Calculated properties

* Eu7F12ClBr (space group P-6): PBE+U V/N 17.1 Å^3/atom
* ZnTe (space group F-43m), +2% biaxial strain in the (111) plane: GGA-PBE strain energy Es 6.238 meV/atom, mean in-plane stress σ∥ (positive = tensile) 1.719 GPa
* ordered Hf0.5Zr0.25Ti0.25O2 (space group P-42m), under biaxial strain of +0.75% in the (001) plane: GGA-PBEsol lattice constant a 5.075 Å, c 5.016 Å, ρ 8.021 g/cm^3, mean NN distance 1.992 Å, distance from zirconium to the closest atom in its first coordination shell 2.083 Å, longest Zr–neighbour distance in the first coordination sphere 2.348 Å
* PbHfH6 (space group C2/m): LDA DOS near EF (about ±0.2 eV) 0.103 states/eV per atom
* PtAgCuAl (space group Pmmm): GGA-PBEsol longest Cu–neighbour distance in the first coordination sphere 2.809 Å
* Mn2HgSn (space group Pmmm), under biaxial strain of +4.5% in the (100) plane: GGA-PBE lattice constant a 2.993 Å, b-axis lattice constant 3.945 Å, c 6.404 Å, ρ 9.425 g/cm^3, mean NN distance 2.943 Å, distance from tin to the closest atom in its first coordination shell 2.937 Å
* Ge2Sb2SeTe4 (space group Cm), +1.6% (001) biaxial strain, out-of-plane dimension fixed: GGA-PBEsol mean NN distance 2.794 Å, distance from antimony to the closest atom in its first coordination shell 2.902 Å, longest Sb–neighbour distance in the first coordination sphere 3.157 Å
* HfVMn (space group Imma): r²SCAN DOS near EF (about ±0.2 eV) 0.584 states/eV per atom
* MgZnSiO4 (space group C2/m), ε_[010] = -1%, uniaxial: HSE06@PBE computed band gap 5.34 eV
* ordered WSe0.25Te1.75 (space group P3m1), under biaxial strain of -2% in the (0001) plane: rev-vdW-DF2 perpendicular strain ε⊥ along the (0001) normal 0.991 %
* Zr6CN3 (space group R3), ε_[0001] = +0.75%, uniaxial: r²SCAN average lateral strain -0.176 %
* ordered Ge0.875Si0.125 (space group P3m1): GGA-PBEsol formation energy from the elements 0.01 eV/atom
* ordered Ge0.5Si0.5O2 (space group P2_1), under biaxial strain of -0.5% in the (001) plane: PET-OMat-S (machine-learned potential) V/N 15.3 Å^3/atom
* antiperovskite Co3SnC (space group Pm-3m), under biaxial strain of -1.2% in the (001) plane: LDA total magnetic moment per atom 0.15 μB per atom
* ordered Ta0.5Nb0.5Sb (space group Pc): PET-OMAD-S (machine-learned potential) K0 140 GPa
* ordered GaTe0.5Se0.5 (space group R3m): PBE+D3(BJ) ρ 5.309 g/cm^3, mean NN distance 2.512 Å, lattice constant a 3.936 Å, c 24.19 Å, average of the 4 shortest interatomic distances from the Ga site 2.547 Å
* ordered GeS0.125Se0.875 (space group Pm), under biaxial strain of -1.2% in the (001) plane: rev-vdW-DF2 lattice constant a 4.340 Å, b-axis lattice constant 7.635 Å, c 11.02 Å, ρ 5.301 g/cm^3, mean NN distance 2.556 Å, distance from sulfur to the closest atom in its first coordination shell 2.453 Å
* trigonal lithium metaniobate, ε_[11-20] = -1.5%, uniaxial: GGA-PBE strain energy Es 1.177 meV/atom, tension-positive uniaxial stress -2.335 GPa
* Ba2ZrSnO6 (space group P4/mmm), under biaxial strain of -2.4% in the (001) plane: GGA-PBEsol (remark: without LO-TO splitting) highest Γ-point phonon frequency 685 cm^-1
* PbPS3, ultrathin sheet: HSE06@PBE CBM depth below vacuum 3.59 eV
* DyY (space group P-6m2): PET-OMat-S (machine-learned potential) Hill shear modulus 20.13 GPa, VRH Young's modulus 50.84 GPa, second-order elastic constant C11 60.40 GPa, second-order elastic constant C12 18.43 GPa, second-order elastic constant C13 24.80 GPa, second-order elastic constant C33 66.26 GPa
* LaAlO3 (lanthanum aluminium oxide) (space group I4/mcm): MACE-MPA-0+D3(BJ) (machine-learned potential) energy relative to the Cmcm phase -65.91 meV/atom
* PbHg2ZnTe4 (space group Pmm2): optB88-vdW (remark: doubtful: the gap is so narrow that the bands may be crossed or inverted) computed band gap 0.07 eV
* Al2GaAs3 (space group Imm2): GGA-PBE me* 0.08 m_0